DFT results

| crystal | symmetry | system | functional | remark | result |
|---|---|---|---|---|---|
| Lu2CoAl8 | P4/mmm | at 6 GPa | PET-OMat-S (machine-learned potential) | - | cell volume per atom 16 Å³ per atom |
| Be3CoO4 | Amm2 | - | DFT-PBE | not the ground state | magnetization M 0.4 μB/atom |
| CaPbSn2O6 | Pmm2 | - | DFT-PBEsol | - | calculated bandgap 1.4 eV |
| V4C3Si | P63/mmc | - | PET-MAD-S 1.6 (machine-learned potential) | without LO-TO splitting | top zone-centre optical mode 705 cm⁻¹ |
| CO2 | C2/c | - | PBE0@PBE | - | calculated bandgap 10.0 eV |
| Co2IrTi | P4/mmm | under biaxial strain of +0.5% in the (110) plane | DFT-PBEsol | - | cell volume per atom 12 Å³ per atom |
| AlGaNP | Pmm2 | under biaxial strain of +1% in the (001) plane | DFT-PBEsol | - | strain energy 1.513 meV/atom; ⟨σ∥⟩ (tension positive) 1.670 GPa |
| SnC3 | P-4m2 | ε = +1.6% along [001], all other strain components zero | DFT-PBE | - | strain energy 3.677 meV/atom; uniaxial stress σ (positive in tension) 7.473 GPa |
| Zr2GeSiS2 | P-4m2 | under biaxial strain of +0.8% in the (001) plane | PET-OMat-S (machine-learned potential) | - | frequency of the lowest Γ-point optical mode (negative values denote imaginary frequencies) 123.8 cm⁻¹ |
| ZnRb3Cl5 | I4/mcm | - | DFT-PBEsol | doubtful | reciprocal of the direction-averaged inverse hole effective mass 2.622 m_e |
| Mg4SeTe3 | P3m1 | - | DFT-PBE | - | frequency of the lowest Γ-point optical mode (negative values denote imaginary frequencies) 31.43 cm⁻¹; ε∞ (isotropic average) 5.353 |
| Al5V2 | P4/mbm | +1% equibiaxial strain in (001), other strain components zero | DFT-PBE | - | calculated bandgap 0.0 eV |
| CaNa2H2Cl2 | P4/mmm | - | PBE+D4 | - | reciprocal of the direction-averaged inverse hole effective mass 1.208 m_e |
| SnGe | P63mc | - | GFN1-xTB (tight binding) | - | cell volume per atom 28 Å³ per atom |
| SnSiGeAs4 | P2 | under biaxial strain of -0.5% in the (001) plane | DFT-PBE | - | d_max from Ge to its first coordination shell 2.526 angstrom; εzz (z normal to the (001) plane) 0.429 % |
| TiHf3N4 | Pm-3m | +2% equibiaxial strain in (111), other strain components zero | DFT-PBEsol | - | mean density of states in a window of roughly ±0.2 eV centred on EF 0.383 states/eV per atom; strain energy 16.87 meV/atom; ⟨σ∥⟩ (tension positive) 12.16 GPa |
| MoSeTe | P63mc | - | MACE-MPA-0+D3(BJ) (machine-learned potential) | without LO-TO splitting | top zone-centre optical mode 305 cm⁻¹ |
| Zr5NbN6 | P-3m1 | on the lattice of Ti5NbN6 | DFT-r2SCAN | - | mean density of states in a window of roughly ±0.4 eV centred on EF 0.272 states/eV per atom |
| TiHfPb2O6 | Fm-3m | under biaxial strain of -2.25% in the (001) plane | DFT-PBEsol | - | ⟨σ∥⟩ (tension positive) -9.371 GPa |
| TaS2 | - | freestanding sheet | DFT-PBE | without LO-TO splitting | top zone-centre optical mode 385 cm⁻¹ |
| Nb3SnPb2O9 | P-3m1 | - | optB88-vdW | - | calculated bandgap 0.0 eV |
| Co3TaLi4O8 | R-3m | -4.5% uniaxial deformation along [0001] | DFT-PBEsol | doubtful | strain energy 11.86 meV/atom |
| zinc blende AlP | F-43m | under biaxial strain of +0.8% in the (110) plane | GFN1-xTB (tight binding) | - | cell volume per atom 22 Å³ per atom |
| Sn2Cs2Br3I3 | Cmmm | ε = -1.5% along [100], all other strain components zero | DFT-r2SCAN | - | strain energy 1.419 meV/atom; uniaxial stress σ (positive in tension) -0.711 GPa |
| CrVH | Cm | - | WC | - | mean density of states in a window of roughly ±0.2 eV centred on EF 0.602 states/eV per atom; average vF 2.816 10⁵ m/s |
| WCaO3 | Pm-3m | at 4 GPa | DFT-r2SCAN | - | mean density of states in a window of roughly ±0.2 eV centred on EF 0.313 states/eV per atom |
| CoPrB4 | Pbam | - | DFT-PBE | 4f levels left out | calculated lowest unoccupied minus highest occupied band energy on the Brillouin-zone sampling grid (can exceed the band gap, 0 if smaller than 0.1 eV) 0.00 eV |
| Ge2Si | Imm2 | at 2 GPa | GW (G₀W₀@PBEsol) | - | calculated Eg (direct) 1.471 eV |
| NbBiTe4 | P-6m2 | - | PBE+D3(BJ) | - | cell volume per atom 28 Å³ per atom |
| SiGe | Pm | -0.8% uniaxial deformation along [010] | GFN1-xTB (tight binding) | - | strain energy 0.529 meV/atom; uniaxial stress σ (positive in tension) -0.917 GPa |
| GaBP2 | R3m | under biaxial strain of +2% in the (0001) plane | PET-OMAD-S (machine-learned potential) | without LO-TO splitting | top zone-centre optical mode 710 cm⁻¹ |
| PbSnSr2O6 | P4/mmm | - | SevenNet-l3i5 (machine-learned potential) | - | enthalpy of formation -1.9 eV per atom |